{"formula": "langbeinite-type Cs2Ni2Mo3O12", "case": "temperature: 300, mass of: Cs, mass: 23.0", "xc": "Boltzmann equation in r2SCAN+U, with Cs's mass set to 23", "remark": "without scattering by spins", "r2SCAN+U phonon thermal conductivity in the b direction at 300 K from the Boltzmann transport equation with one element's atomic mass changed [W/m-K]": 1.03, "lattice thermal conductivity along the c axis at 300 K (BTE, r2SCAN+U, one element's mass altered) [W/m-K]": 1.03}
{"formula": "ZrV3O8", "sg": "Pc", "case": "temperature: 300, mass of: Zr, mass: 178.5", "xc": "Boltzmann equation in r2SCAN+U, with Zr's mass set to 178.5", "remark": "without scattering by spins", "r2SCAN+U phonon thermal conductivity in the b direction at 300 K from the Boltzmann transport equation with one element's atomic mass changed [W/m-K]": 3.53, "lattice thermal conductivity along the c axis at 300 K (BTE, r2SCAN+U, one element's mass altered) [W/m-K]": 4.67}
{"formula": "nickel oxide", "sg": "Fm-3m", "case": "temperature: 300, mass of: O, mass: 4.0", "xc": "Boltzmann equation in r2SCAN+U, with O's mass set to 4", "remark": "without scattering by spins", "r2SCAN+U phonon thermal conductivity in the b direction at 300 K from the Boltzmann transport equation with one element's atomic mass changed [W/m-K]": 88.53, "lattice thermal conductivity along the c axis at 300 K (BTE, r2SCAN+U, one element's mass altered) [W/m-K]": 88.53}
{"formula": "CdMnFe4O8", "sg": "F-43m", "case": "temperature: 300, grain: 50, mass of: Cd, mass: 65.4", "xc": "Boltzmann equation in r2SCAN+U, with Cd's mass set to 65.4", "remark": "without scattering by spins", "r2SCAN+U phonon thermal conductivity in the b direction at 300 K from the Boltzmann transport equation with one element's atomic mass changed [W/m-K]": 11.81, "lattice thermal conductivity along the c axis at 300 K (BTE, r2SCAN+U, one element's mass altered) [W/m-K]": 11.81, "mean LTC at 300 K and 50 nm grain size from BTE calculations in r2SCAN with a Hubbard U correction after changing one element's atomic mass [W/m-K]": 4.66}